Computed values

Cr3Fe2Ir4 (space group Immm) / LDA (remark: not the ground state; doubtful) / magnetic moment 0.51 μB per atom
triclinic Al$_4$GaCu$_7$ (space group P$\bar{1}$, #2), (001)-oriented surface, 19.0 Å thick film / PET-OMat-S (machine-learned potential) / surface energy 0.98 J/m²
monoclinic K$_4$RbF$_5$ (space group C2/m, #12), (100)-oriented surface, 11.0 Å thick film / r²SCAN / ionization energy 5.67 eV
tetragonal Nb$_2$Ti$_3$HfN$_6$ (space group P4/mmm, #123), Na$_{Hf}$ center, 1/4 substitution / GGA-PBEsol / substitution energy 2.36 eV
monoclinic Cu$_3$Ag$_4$ (space group C2/m, #12) / r²SCAN / formation energy 0.08 eV per atom
tetragonal Ni$_2$HfMg (space group P4/mmm, #123) / PBEsol+DMFT / largest lasting moment of a d shell in the paramagnet 0.069 μB / largest instantaneous moment of a d shell 0.986 μB / mass enhancement of the quasiparticles 1.180
tetragonal GaMnGe (space group P4/nmm, #129), Cu$_{Ge}$ center, 1/8 substitution / r²SCAN (remark: doubtful) / net spin moment of the cell 26.18 μB
orthorhombic ZnPtHf (space group Cmcm, #63), (100)-oriented surface, 8.6 Å thick film / GGA-PBEsol (remark: doubtful) / density of states within about 0.2 eV of the Fermi level 0.628 states/eV per atom